zinc-blende CdSe (space group F-43m) (-3% uniaxial strain along [110]) was studied in bond-order (force field), where its energy relative to the unstrained cell equals 5.177 meV/atom and its uniaxial stress, positive in tension equals -2.017 GPa.
Within MACE-MPA-0 (machine-learned potential), tetragonal Au1 Mn3 N1 (space group P-4m2, No. 115) (remark: doubtful) is found to have a formation energy of -0.24 eV per atom.